At the PET-MAD-S 1.6 (machine-learned potential) level, In3AlN3Sb (Pm) shows an energy of formation of -0.18 eV per atom.

According to DFT-HSE06, CuAsSe4 (I4_1md) has a density of states within about 0.4 eV of the Fermi level of 0.469 states/eV per atom.

According to SOGGA, Al4C2SSe (I-4) has a calculated smallest direct gap of 1.253 eV.

According to HSE06+D3(BJ), C2HCl5 (Pnma) has a mean electron mass of 1.87 electron masses.

At the PET-OMAD-S (machine-learned potential) level, güggenite (MgCu2O3) (uniaxially strained by +0.5% along [100]) shows an energy relative to the unstrained cell of 0.180 meV/atom and a uniaxial stress, positive in tension of 1.177 GPa.

At the PET-OMat-S (machine-learned potential) level, Mg2Cd5Se2Te5 (R3m) shows a volume of 33.7 Å³ per atom.

According to DFT-PBEsol, LuGa2Al2 (I4/mmm) (+1% biaxial strain parallel to (001)) has a volume of 18.4 Å³ per atom.

At the DFT-r2SCAN level, Al2B3N3P2 (I-4m2) shows an energy of formation of -0.46 eV per atom.

According to PBEsol+D3(BJ), SnCl2F (I4/mmm) (at 2 GPa) has a hole mass (harmonic mean over directions) of 0.433 m_e.

At the DFT-r2SCAN level, ordered LuAs0.25P0.75 (Pm-3m) shows a volume of 21.5 Å³ per atom.

According to Stillinger-Weber (force field), ordered Zn0.5Cd0.5S0.5Se0.25Te0.25 (Ama2) has a bulk modulus of 68 GPa.

At the DFT-PBEsol level, Mg2ZrCu4Ge (P4/mmm) shows a volume of 15.1 Å³ per atom.